Simulation summary

compound & case & functional & remark & result \\
\hline
bare Mo(110) & reaction Mo(MeCp)(CO)2(NO) → Mo(MeCp)(CO)2(NO)* (between the inhibitors; Mo(MeCp)(CO)2(NO) = dicarbonyl(methylcyclopentadienyl)(nitrosyl)molybdenum) at a full inhibitor layer of (dimethylamino)trimethylsilane (bound by SiMe3(NMe2) → SiC5H14N* + ½ H2; 2.0 per nm²), 1.54 nm² cell, gas at 10 Pa & transition-state theory on rev-vdW-DF2//r2SCAN+rVV10 & not checked against measurements; from a constrained structure, not a true saddle; the inhibitors move aside, over an unknown barrier; the top may be a constrained point on the way into the layer; with estimated vibrations & log10 of the site-normalized net reaction rate in s⁻¹ at 150 °C, with competing channels neglected -2.6; log10 of the site-normalized net reaction rate in s⁻¹ at 250 °C, with competing channels neglected -2.5; log10 of the site-normalized net reaction rate in s⁻¹ at 350 °C, with competing channels neglected -2.4 \\
bare W(110) slab & reaction SiMe2(C2H4CF3)(NMe2) → C7H15F3NSi* + H* (by C-H scission; SiMe2(C2H4CF3)(NMe2) = (dimethylamino)dimethyl(3,3,3-trifluoropropyl)silane), 1.13 nm² supercell, gas pressure 10 Pa & transition-state theory on r2SCAN+rVV10 & this method missed its lab check on sticking probabilities; assumes that the H is carried off & log10 of the site-normalized net reaction rate in s⁻¹ at 150 °C, with competing channels neglected 4.3; log10 of the site-normalized net reaction rate in s⁻¹ at 250 °C, with competing channels neglected 4.2; log10 of the site-normalized net reaction rate in s⁻¹ at 350 °C, with competing channels neglected 4.2; log10 of the site-normalized net reaction rate in s⁻¹ at 450 °C, with competing channels neglected 4.1 \\
hydroxylated monoclinic ZrO$_{2}$(-111) with 4.5 bridging OH nm⁻² & reaction [C4H10O3P]H* + MoCl5 → [C4H10O3P]MoCl4* + HCl at a full inhibitor layer of butylphosphonic acid (bound by BuPO3H2 + OH* → PC4H10O3* + H2O; 4.5 per nm²), less one molecule per cell,, 1.33 nm² supercell, gas pressure 10 Pa & transition-state theory on optB88-vdW//r2SCAN+rVV10 & not checked against measurements; a chelated product may be lower; an unconfirmed saddle; the reference layer relaxed to a lower form; the separated products may be too high; with estimated vibrations & log10 of the site-normalized net reaction rate in s⁻¹ at 250 °C, with competing channels neglected -0.4; log10 of the site-normalized net reaction rate in s⁻¹ at 400 °C, with competing channels neglected -0.5; log10 of the site-normalized net reaction rate in s⁻¹ at 550 °C, with competing channels neglected -0.5 \\
methylated a-SiO$_{2}$ representing SiOCH, with surface densities of 2.8 nm⁻² for Si-CH$_{3}$ and 1.4 nm⁻² for OH & reaction [C3H8Si]H* + RuO4 → [C3H8Si]ORuO2(OH)* at a full inhibitor layer of (dimethylamino)trimethylsilane (bound by SiMe3(NMe2) + H* → SiC3H9* + C2H7N; 0.7 per nm²), 1.45 nm² supercell, gas pressure 10 Pa & transition-state theory on optB88-vdW//r2SCAN+rVV10 & not checked against measurements; an unconfirmed saddle; one patch of a glass that a learned potential made; the product can fall back, so it assumes a further step that takes 1 s; the slab may have a lower form; with estimated vibrations & log10 of the site-normalized net reaction rate in s⁻¹ at 150 °C, with competing channels neglected -7.8; log10 of the site-normalized net reaction rate in s⁻¹ at 250 °C, with competing channels neglected -7.3; log10 of the site-normalized net reaction rate in s⁻¹ at 350 °C, with competing channels neglected -8.1 \\
amorphous TiO2 with 4.1 OH per nm² & reaction [C2H3O2]* + Ru(tmm)(CO)3 → [C2H3O2]Ru(tmm)(CO)2* + CO (Ru(tmm)(CO)3 = tricarbonyl(trimethylenemethane)ruthenium) at a full inhibitor layer of acetic acid (bound by AcOH + OH* → C2H3O2* + H2O; 4.1 per nm²), less one molecule per cell,, 1.46 nm² cell, gas at 10 Pa & transition-state theory on optB88-vdW//r2SCAN+rVV10 & not checked against measurements; an unconfirmed saddle; one patch of a glass that a learned potential made; with estimated vibrations & log10 of the site-normalized net reaction rate in s⁻¹ at 150 °C, with competing channels neglected -13.5; log10 of the site-normalized net reaction rate in s⁻¹ at 250 °C, with competing channels neglected -11.2; log10 of the site-normalized net reaction rate in s⁻¹ at 350 °C, with competing channels neglected -9.6 \\
a-Al$_{2}$O$_{3}$ slab with 7.2 surface OH per nm² & reaction [CHO2]* + Mo(CO)6 → [CHO2]Mo(CO)5* + CO at a full inhibitor layer of HCOOH (bound by HCOOH + OH* → CHO2* + H2O; 4.5 per nm²), less one molecule per cell,, 1.11 nm² supercell, gas pressure 10 Pa & transition-state theory on optB88-vdW//r2SCAN+rVV10 & not checked against measurements; an unconfirmed saddle; one patch of a glass that a learned potential made; the slab has a lower form; with estimated vibrations & log10 of the site-normalized net reaction rate in s⁻¹ at 150 °C, with competing channels neglected -7.4; log10 of the site-normalized net reaction rate in s⁻¹ at 250 °C, with competing channels neglected -6.1; log10 of the site-normalized net reaction rate in s⁻¹ at 350 °C, with competing channels neglected -5.1 \\
clean TiN(100) surface & reaction [C6H13S]* + Ru(tmm)(CO)3 → [C6H13S]Ru(tmm)(CO)2* + CO (Ru(tmm)(CO)3 = tricarbonyl(trimethylenemethane)ruthenium) at a full inhibitor layer of hexanethiol (bound by HexSH → C6H13S* + ½ H2; 5.6 per nm²), less one molecule per cell,, 1.78 nm² supercell, gas pressure 10 Pa & transition-state theory on optB88-vdW//r2SCAN+rVV10 & not checked against measurements; a higher saddle may lie on the way; an unconfirmed saddle; its electronic state is in doubt; other bonds change too; with estimated vibrations & log10 of the site-normalized net reaction rate in s⁻¹ at 150 °C, with competing channels neglected -30.2; log10 of the site-normalized net reaction rate in s⁻¹ at 250 °C, with competing channels neglected -24.9; log10 of the site-normalized net reaction rate in s⁻¹ at 350 °C, with competing channels neglected -21.3 \\
NH$_{2}$/NH-terminated amorphous Si$_{3}$N$_{4}$ (4.3 NH$_{2}$/nm², 4.3 NH/nm²) & reaction N-H* + Ru(cymene)(chd) → N-Ru(chd)(cymene·H)* (Ru(cymene)(chd) = (1,3-cyclohexadiene)(p-cymene)ruthenium), 1.16 nm² supercell, gas pressure 10 Pa & transition-state theory on r2SCAN+rVV10 & this method missed its lab check on sticking probabilities; a lower path may exist; crowded by its periodic images; its edge-sharing tetrahedra may be unusually reactive; one patch of a glass that a learned potential made; the product can fall back, so it assumes a further step that takes 1 s; the saddle may be that of another motion; the slab has a lower form; with estimated vibrations & log10 of the site-normalized net reaction rate in s⁻¹ at 150 °C, with competing channels neglected -19.9; log10 of the site-normalized net reaction rate in s⁻¹ at 250 °C, with competing channels neglected -19.0; log10 of the site-normalized net reaction rate in s⁻¹ at 350 °C, with competing channels neglected -18.3; log10 of the site-normalized net reaction rate in s⁻¹ at 450 °C, with competing channels neglected -17.8 \\
Cu$_{2}$O(100) slab with 5.6 bridge-bonded OH per nm² (native Cu oxide model) & reaction HfCl4 → HfCl3* + Cl* at a full inhibitor layer of butanethiol (bound by BuSH + OH* → C4H9S* + H2O; 5.6 per nm²), less one molecule per cell,, 1.43 nm² supercell, gas pressure 10 Pa & transition-state theory on r2SCAN+rVV10 & not checked against measurements; a product has no bond to the surface, and might desorb; a surface atom is drawn up, over an unknown barrier; from a constrained structure, not a true saddle; the top may be a constrained point on the way into the layer; with estimated vibrations & log10 of the site-normalized net reaction rate in s⁻¹ at 150 °C, with competing channels neglected -6.0; log10 of the site-normalized net reaction rate in s⁻¹ at 250 °C, with competing channels neglected -4.9; log10 of the site-normalized net reaction rate in s⁻¹ at 350 °C, with competing channels neglected -4.2 \\
amorphous HfO2 with 6.7 OH per nm² & reaction C3H9OSi* + H* → C3H10OSi at a full inhibitor layer of chlorotrimethylsilane (bound by SiMe3Cl + H* → SiC3H9* + HCl; 2.5 per nm²), 1.19 nm² cell & transition-state theory on optB88-vdW//r2SCAN+rVV10 & r2SCAN+rVV10 missed its lab check on layers' densities and losses; one patch of a glass that a learned potential made & log10 of the site-normalized net reaction rate in s⁻¹ at 150 °C, with competing channels neglected -7.5; log10 of the site-normalized net reaction rate in s⁻¹ at 250 °C, with competing channels neglected -2.6; log10 of the site-normalized net reaction rate in s⁻¹ at 350 °C, with competing channels neglected 0.7; log10 of the site-normalized net reaction rate in s⁻¹ at 450 °C, with competing channels neglected 3.1 \\
bare Ru(0001) slab & reaction RuO4 → RuO3* + O* at a full inhibitor layer of isopropanol (bound by iPrOH → C3H7O* + ½ H2; 3.8 per nm²), less one molecule per cell,, 1.57 nm² supercell, gas pressure 10 Pa & transition-state theory on r2SCAN+rVV10 & not checked against measurements; an unconfirmed saddle; with estimated vibrations & log10 of the site-normalized net reaction rate in s⁻¹ at 150 °C, with competing channels neglected 4.3; log10 of the site-normalized net reaction rate in s⁻¹ at 250 °C, with competing channels neglected 4.3; log10 of the site-normalized net reaction rate in s⁻¹ at 350 °C, with competing channels neglected 4.2 \\
wurtzite CoO(0001) with 5.7 bridging OH per nm² (a model of native cobalt oxide) & reaction MoCl5 → MoCl5* (between the inhibitors) at a full inhibitor layer of aniline (bound by aniline + OH* → C6H6N* + H2O; 3.6 per nm²), 1.40 nm² supercell, gas pressure 10 Pa & transition-state theory on r2SCAN+rVV10 & not checked against measurements; from a constrained structure, not a true saddle; its electronic state is in doubt; the adsorbed precursor is ionized, so this holds only at about one per cell; the product can fall back, so it assumes a further step that takes 1 s; the top may be a constrained point on the way into the layer; with estimated vibrations & log10 of the site-normalized net reaction rate in s⁻¹ at 250 °C, with competing channels neglected 4.1; log10 of the site-normalized net reaction rate in s⁻¹ at 400 °C, with competing channels neglected 4.1; log10 of the site-normalized net reaction rate in s⁻¹ at 550 °C, with competing channels neglected 3.1 \\